First-principles data

We ran r2SCAN on Bi1 S2 Ti1 (space group P6₃/mmc, no. 194) and found that its formation enthalpy is -1.09 eV/atom.
We ran r²SCANh on BeAl2SeS3 (space group Pmn21) and found that its formation enthalpy is -1.21 eV/atom.
When Zr3Zn (space group Pm-3m) is calculated with r2SCAN, the formation enthalpy is -0.13 eV/atom.
We ran r2SCAN on Sr3Al2Ge3 (space group P-62m) and found that its formation enthalpy is -0.55 eV/atom.
When Ag2 Ba1 Eu1 Mg2 (space group Pmn2₁, no. 31) is calculated with PBE, the formation enthalpy is -0.25 eV/atom.
We ran r²SCAN+U on Li2Ni3RhO6 (space group C2/m) and found that its formation enthalpy is -1.43 eV/atom.
When Bi1 Hf2 Ir2 (space group P4/mbm, no. 127) is calculated with PBE, the formation enthalpy is -0.63 eV/atom.
When Be2 Mn1 Pt1 (space group Fm-3m, no. 225) is calculated with r2SCAN, the formation enthalpy is -0.57 eV/atom.
When Be2 Cs2 O8 P2 (space group C2/m, no. 12) is calculated with r²SCAN+rVV10, the formation enthalpy is -2.63 eV/atom.
When Li1 O2 V1 (space group C2/m, no. 12) is calculated with r2SCAN, the formation enthalpy is -2.55 eV/atom.
When Bi1 Ca1 Rb1 (space group Pnma, no. 62) is calculated with r2SCAN, the formation enthalpy is -0.86 eV/atom.
When HgMnS2 (space group I-42d) is calculated with r²SCAN+rVV10, the formation enthalpy is -0.65 eV/atom.